Calculated properties

With optB88-vdW//rev-vdW-DF2, we obtain for O loss from CH3O* to give CH3* and O* on Si-terminated C49-TiSi2(021) (a axis shortest, b axis longest) (remark: the same calculation in rev-vdW-DF2 missed its lab check) an activation energy (Ea) relative to the adsorbed reactant state of 1.45 eV.
With RPBE//rev-vdW-DF2, we obtain for the reaction Ru(dmbd)(CO)3* → Ru(CO)3* + dmbd* on Ru(0001) precovered with 7.5 H per nm² (1.59 nm² cell, dmbd: 2,3-dimethylbutadiene) (remark: a ligand is bound by another atom than usual; DFT didn't follow the whole path) an activation energy (Ea) relative to the adsorbed reactant state of 1.29 eV.
With RPBE//rev-vdW-DF2, we obtain for CH2C(O)CHC(CH2)O* dissociation to CH2C(O)CHC(CH)O* + H* on O/Rh(111) with 6.0 O atoms/nm² (supercell area of 1.01 nm²) an activation energy (Ea) relative to the adsorbed reactant state of 1.14 eV, a reverse activation barrier from the separately adsorbed products of 0.37 eV and a transition-state destabilization relative to the clean surface, both energies referenced to the gas (positive = less stable) of 1.25 eV.
With rev-vdW-DF2, we obtain for the reaction (CH3)3CNH2* → (CH3)3CNH* + H* on Mo(321) (remark: this method missed its lab check) an activation energy (Ea) relative to the adsorbed reactant state of 0.69 eV and an ETS relative to the gas-phase reactant of -0.87 eV.
Calculations on the reaction Ta(CH3NCH2)* → Ta* + CH3NCH2* on N-terminated ε-TaN(10-11) with r²SCAN+rVV10//rev-vdW-DF2 (remark: the same calculation in rev-vdW-DF2 missed its lab check) yield an activation energy (Ea) relative to the adsorbed reactant state of 1.54 eV.
Calculations on the surface reaction TiNCl(ads) → TiN(ads) + Cl(ads) on TiN(100) with mixed N/Ti termination with optB88-vdW//rev-vdW-DF2 (remark: the same calculation in rev-vdW-DF2 missed its lab check) yield an activation energy (Ea) relative to the adsorbed reactant state of 1.17 eV.
Calculations on the reaction CH3C(O)CHCCH* → CH2C(O)CHCCH* + H* on Al/Ir-terminated IrAl(110) with rev-vdW-DF2 (remark: this method missed its lab check) yield an activation energy (Ea) relative to the adsorbed reactant state of 0.95 eV.
With optB88-vdW//rev-vdW-DF2, we obtain for the reaction CH2NCH* → CHNCH* + H* on Al/Co-terminated CoAl(110) (remark: the same calculation in rev-vdW-DF2 missed its lab check) an activation energy (Ea) relative to the adsorbed reactant state of 0.94 eV.